Calculations on rubidium hexabromotitanate(IV) [I4/m] with DFT-PBEsol yield a static εr of 10.
Calculations on Hg6S2SeTe3 [P3m1] with DFT-r2SCAN yield a crystal density of 7.660 g/cm³, a mean NN distance of 2.677 Å, an a-axis length of 4.452 Å, a cell length c of 21.84 Å and a mean bond length between the Hg site and its 4 nearest neighbours of 2.732 Å.